SnSi2 (Imm2, No. 44), (010) facet, film thickness: 12.4 Å, termination: H / DFT (PBE) / surface energy relative to the bulk and H2 molecules 0.293 J/m²
SnSiGe2 (I-42d, No. 122), (110) facet, film thickness: 6.3 Å, termination: H / DFT (LDA) (remark: doubtful: it includes the strain energy of another functional's geometry) / surface energy relative to the bulk and H2 molecules 0.185 J/m²
zinc-blende SiSn, (110) facet, film thickness: 12.7 Å, termination: H / DFT (PBE) (remark: doubtful: it includes the strain energy of another functional's geometry) / surface energy relative to the bulk and H2 molecules 0.295 J/m²
SnGeSi (Imm2, No. 44), (100) facet, film thickness: 8.3 Å, termination: H / DFT (PBEsol) / surface energy relative to the bulk and H2 molecules 0.290 J/m²
hexagonal diamond Si (P63/mmc, No. 194), (11-20) facet, film thickness: 3.8 Å, termination: H / DFT (PBEsol) / surface energy relative to the bulk and H2 molecules 0.188 J/m²
hexagonal-diamond Ge (P63/mmc), (11-20) surface, 8.1 Å film, hydrogen-capped / DFT (PBEsol) (remark: doubtful: it includes the strain energy of another functional's geometry) / surface energy relative to the bulk and H2 molecules 0.322 J/m²
hexagonal diamond Sn (P63/mmc), (0001) surface, 3.8 Å film, hydrogen-capped / vdW-DF-C09 / surface energy relative to the bulk and H2 molecules 0.373 J/m²
Si3Ge2Sn (Imm2), (100) surface, 8.1 Å film, hydrogen-capped / DFT (PBEsol) (remark: doubtful: it includes the strain energy of another functional's geometry) / surface energy relative to the bulk and H2 molecules 0.243 J/m²
GeSi3 (P3m1), (11-20) surface, 7.8 Å film, hydrogen-capped / DFT (PBEsol) (remark: doubtful: it includes the strain energy of another functional's geometry) / surface energy relative to the bulk and H2 molecules 0.218 J/m²
wurtzite SiC, (10-10) facet, film thickness: 13.3 Å, termination: H / DFT (PBE) (remark: doubtful: it includes the strain energy of another functional's geometry) / surface energy relative to the bulk and H2 molecules -0.030 J/m²
Si3GeSn2 (Imm2, No. 44), (100) facet, film thickness: 4.1 Å, termination: H / DFT (PBEsol) / surface energy relative to the bulk and H2 molecules 0.262 J/m²
SnGe (P-3m1, No. 164), (10-10) facet, film thickness: 11.3 Å, termination: H / DFT (PBE) / surface energy relative to the bulk and H2 molecules 0.224 J/m²
Si5C (I-4m2, No. 119), (100) facet, film thickness: 7.1 Å, termination: H / r2SCAN+rVV10 / surface energy relative to the bulk and H2 molecules -0.238 J/m²
Sn2SiGe3 (P3m1, No. 156), (11-20) facet, film thickness: 4.2 Å, termination: H / DFT (PBEsol) / surface energy relative to the bulk and H2 molecules 0.293 J/m²
SnSi3 (P2/m, No. 10), (100) facet, film thickness: 17.1 Å, termination: H / DFT (LDA) (remark: doubtful: it includes the strain energy of another functional's geometry) / surface energy relative to the bulk and H2 molecules 0.136 J/m²
C (Fd-3m), (111) surface, 8.2 Å film, hydrogen-capped / rev-vdW-DF2 / surface energy relative to the bulk and H2 molecules -0.545 J/m²
zinc-blende SiGe (F-43m), (110) surface, 5.9 Å film, hydrogen-capped / PET-OMAD-S (machine-learned potential) / surface energy relative to the bulk and H2 molecules 0.223 J/m²
Sn2GeSi (C2/m, No. 12), (001) facet, film thickness: 7.5 Å, termination: H / PBE+D3 (remark: doubtful: it includes the strain energy of another functional's geometry) / surface energy relative to the bulk and H2 molecules 0.799 J/m²
SnSi2Ge3 (Pmn21, No. 31), (100) facet, film thickness: 4.0 Å, termination: H / DFT (PBEsol) / surface energy relative to the bulk and H2 molecules 0.274 J/m²
Ge3Si (P3m1, No. 156), (11-20) facet, film thickness: 12.0 Å, termination: H / DFT (PBE) / surface energy relative to the bulk and H2 molecules 0.298 J/m²